Calculated properties

Formula  Symmetry  Method  Mean interband ε2 from 800 to 2500 nm
GaRh$_{5}$Ti$_{2}$  Pbam, no. 55  r2SCAN meta-GGA  36
Zn$_{2}$Rh$_{3}$Si$_{2}$  R$\bar{3}$m, no. 166  r2SCAN meta-GGA  22